Simulation summary

When a neutral Co-on-Sc antisite in Sc3Co2In4 (space group P-6, no. 174) (27 atoms/cell) is calculated with HSE, the average DOS within approximately ±0.4 eV of the Fermi level is 0.313 states/eV per atom, the near-EF spin polarization is -1.60 %, the total spin moment per cell is 7.552 μ_B and the maximum site-projected spin moment is 2.059 μ_B. When Hf substituting for Ta in Ti2TaSi6 (space group C222) (1 in 4) is calculated with N12, the average DOS within approximately ±0.4 eV of the Fermi level is 0.349 states/eV per atom. We ran r2SCAN+rVV10 on V3CrSnTe8 (space group R3m, no. 160) and found that its average DOS within approximately ±0.4 eV of the Fermi level is 0.312 states/eV per atom, its near-EF spin polarization is 63.97 % and its maximum site-projected spin moment is 3.333 μ_B. We ran vdW-DF2 on a substitutional Ru impurity at the Os site in OsSi (space group Pm-3m, no. 221) (site fraction 1/16) and found that its average DOS within approximately ±0.4 eV of the Fermi level is 0.158 states/eV per atom. We ran HISS on a substitutional Ag impurity at the Mo site in Ta2WMo (space group F-43m, no. 216) (site fraction 1/8) and found that its average DOS within approximately ±0.4 eV of the Fermi level is 0.584 states/eV per atom. When a neutral Cu-on-Ni antisite in ScNi4Cu (space group F-43m) (24-atom cell) is calculated with HSE03, the average DOS within approximately ±0.4 eV of the Fermi level is 0.569 states/eV per atom. We ran SOGGA on Sr substituting for Ca in CaPdCuZn (space group R3m) (1 in 8) and found that its average DOS within approximately ±0.4 eV of the Fermi level is 0.422 states/eV per atom. We ran HSE on a substitutional B impurity at the Al site (site 3 of 3) in Ga5Al3N6P2 (space group Cm, no. 8) (site fraction 1/6) and found that its average DOS within approximately ±0.4 eV of the Fermi level is 0.011 states/eV per atom. When La6RhTe2 (space group P-62m, no. 189) is calculated with r²SCAN, the average DOS within approximately ±0.4 eV of the Fermi level is 0.982 states/eV per atom. When neutral H in an interstitial position in BaSr3Zn2 (space group C2/m, no. 12) (36 atoms/cell) is calculated with HSE12s, the average DOS within approximately ±0.4 eV of the Fermi level is 0.993 states/eV per atom. We ran LDA on A15 W3Si and found that its average DOS within approximately ±0.4 eV of the Fermi level is 0.442 states/eV per atom. When a neutral missing N atom (site 1 of 3) in Ta3W2N5 (space group P-6m2, no. 187) (40 atoms/cell) is calculated with r²SCAN, the average DOS within approximately ±0.4 eV of the Fermi level is 0.282 states/eV per atom.